Q: What does r²SCAN+D3(BJ)-ATM give for the (110) surface of Ba2CdTeO6 (space group Fm-3m) (11.8 Å film)?
A: The surface energy is 1.3 J/m².

Task: estimate the DFT (r2SCAN) result for CsHgBrI2(010) surface (space group P2_1/m) (13.4-Å-thick slab).
Answer: surface energy 0.1 J/m²

Q: What does r²SCAN+rVV10+SOC give for a Zn atom occupying an Al lattice site (ZnAl) (site 2 of 3) in intermetallic TiCu6Al6 (space group C2/m) (on 1 of 12 sublattice sites) (remark: doubtful: it includes the strain energy of another functional's geometry)?
A: The substitution energy is 0.4 eV.

Task: estimate the DFT (r2SCAN) result for the (010) surface of YNb2O6 (space group C2/m) (5.7 Å film).
Answer: surface energy 1.0 J/m²

Q: What does DFT-PBEsol give for a Sn atom occupying a Sb lattice site (SnSb) (10-fold site) in nickel antimonide Ni5Sb2 (space group P-1) (on 1 of 8 sublattice sites)?
A: The substitution energy is -0.1 eV.

Task: estimate the TPSS result for an Ag atom occupying a Nb lattice site (AgNb) in C15 NbCr2 (space group Fd-3m) (on 1 of 8 sublattice sites).
Answer: substitution energy 1.5 eV

Task: estimate the r²SCAN+rVV10+SOC result for a Zn atom occupying an Al lattice site (ZnAl) in intermetallic Rh5Al (space group Cmmm) (on 1 of 6 sublattice sites).
Answer: density of states within about 0.4 eV of the Fermi level 1.098 states/eV per atom

Q: What does BLYP give for a neutral P vacancy (site 1 of 2) in La5P4Sb (space group C2/m) (30-atom cell)?
A: The density of states within about 0.4 eV of the Fermi level is 0.319 states/eV per atom.

Task: estimate the r²SCAN+D4 result for a neutral Xe interstitial defect (Xe_i) in gallium aluminum telluride Ga2AlTe3 (space group C2/m) (supercell size: 36 atoms, reference: pure elements) (remark: doubtful: it includes the strain energy of another functional's geometry).
Answer: defect formation energy 3.7 eV

Q: What does DFT-PBEsol give for a (110) film of IrRh4 (about 8 Å thick ({210} on the underlying cubic axes), with Cu for the outermost Rh)?
A: The mean distance to the nearest neighbour is 2.561 Å, the height between the outermost atoms is 7.207 Å and the distance from a replaced site to the nearest atom of the rest of the film is 2.520 Å.

Q: What does WC give for the (110) surface of chalcopyrite GaAlAs2 (space group I-42d) (18.0 Å film)?
A: The ionization potential is 5.1 eV.

Q: What does DFT (LDA) give for a Re atom occupying a Ru lattice site (ReRu) (next to 5 As and 1 P) in ordered RuAs1.5P0.5 (space group Pm) (on 1 of 8 sublattice sites) (remark: doubtful: the moment doesn't fit the electron count, so bands are partly filled on this k-mesh)?
A: The calculated gap between filled and empty levels is 0.000 eV.

Task: estimate the r²SCAN+SOC result for the zirconium platinum silicide Zr2PtSi2 (space group P4/mbm).
Answer: volume 17 Å³ per atom

Q: What does DFT-PBEsol give for a Sr atom occupying a Mn lattice site (SrMn) in cubic cesium manganese chloride (on 1 of 8 sublattice sites)?
A: The substitution energy is -3.9 eV.

Q: What does r²SCAN-L give for Pb2HgSnTe2Se2 (space group P2/m) (remark: doubtful: the cells may differ in a second way, such as a distortion that only some of them made, so their differences needn't come from the stated change)?
A: The calculated band gap is 0.0 eV.

Task: estimate the DFT-PBEsol result for Ca substituting for Li in LiRuO3 (space group R-3c) (1 in 8) (remark: doubtful: a missing or small moment may come from starting with too little spin, or none).
Answer: density of states within about 0.4 eV of the Fermi level 0.624 states/eV per atom

Q: What does hybrid DFT (HSE06) give for BaAlGaSe4 (space group Ama2) (remark: doubtful: it includes the strain energy of another functional's geometry)?
A: The energy of mixing from BaGa2Se4 and BaAl2Se4 in the Cccm structure is 1.008 meV/atom.

Q: What does DFT (r2SCAN) give for Ga2In8As3PSb6 (space group Pm)?
A: The density is 5.478 g/cm³, the mean distance to the nearest neighbour is 2.657 Å, the lattice constant a is 7.656 Å, the lattice constant b is 4.459 Å, the lattice constant c is 18.32 Å and the β of the conventional cell is 97.82 °.

Q: What does PBEsol+DMFT give for P substituting for S (next to 1 Mg and 3 Mn) in Mg2CrMn3S8 (space group R-3m) (1 in 16)?
A: The largest lasting moment of a d shell in the paramagnet is 4.001 μB and the largest instantaneous moment of a d shell is 4.117 μB.

Task: estimate the hybrid DFT (HSE06) result for Sc2HfNiCu2Al3 (space group Cm).
Answer: density of states within about 0.4 eV of the Fermi level 0.385 states/eV per atom

Task: estimate the DFT (r2SCAN) result for neutral Al on the In site (AlIn) (site 1 of 2) in scandium indium aluminum nitride Sc4In2AlN7 (space group Imm2) (28-atom host supercell).
Answer: calculated widest gap near the Fermi level 1.624 eV and calculated gap between filled and empty levels 1.624 eV

Task: estimate the DFT (LDA) result for a neutral Si-on-Au antisite (4-fold site) in Y3Au4Si4 (space group Immm) (33-atom cell).
Answer: density of states within about 0.4 eV of the Fermi level 0.353 states/eV per atom

Q: What does HSE12s give for Sc5GeSe2S3 (space group C2/m)?
A: The calculated band gap is 0.0 eV.

Task: estimate the r²SCAN+D4 result for Na3Sr3Sb2Bi(10-10) surface (space group P-62m) (14.2-Å-thick slab).
Answer: ionization potential 2.9 eV

Task: estimate the r²SCAN+D3(BJ)-ATM result for an I atom occupying a Te lattice site (ITe) (site 2 of 4) in HfTiSe2Te2 (space group P3m1) (on 1 of 12 sublattice sites).
Answer: density of states within about 0.4 eV of the Fermi level 0.422 states/eV per atom

Q: What does r²SCAN+rVV10 give for MgSc3Ni2 (space group P4/mmm)?
A: The energy of formation is -0.3 eV per atom.

Task: estimate the PET-OMat-S (machine-learned potential) result for a Cs atom occupying a K lattice site (CsK) (12-fold site) in intermetallic K8Na3Tl13 (space group R-3m) (on 1 of 8 sublattice sites).
Answer: substitution energy 0.2 eV

Task: estimate the DFT-PBEsol result for the neutral F vacancy (VF) (site 2 of 6) in a sheet of MnAs2F12 (45-atom host supercell).
Answer: height between the outermost atoms 7.856 Å, mean outward shift of the defect site's first shell of neighbours 0.423 Å and largest shift of a host atom 0.977 Å

Q: What does vdW-DF3-opt1 give for intermetallic Cu3In2(0001) surface (space group P-3m1) (16.1-Å-thick slab)?
A: The work function is 4.4 eV.

Task: estimate the r²SCAN+SOC result for the (100) surface of PtTe5 (space group P2/m) (20.4 Å film).
Answer: calculated band gap 0.0 eV

Task: estimate the DFT (r2SCAN) result for intermetallic Ba3LaAg4(110) surface (space group P4/mmm) (13.9-Å-thick slab).
Answer: calculated band gap 0.0 eV

Task: estimate the r²SCAN+SOC result for the lanthanum platinum boride LaPt3B (space group Pm).
Answer: density of states within about 0.4 eV of the Fermi level 0.173 states/eV per atom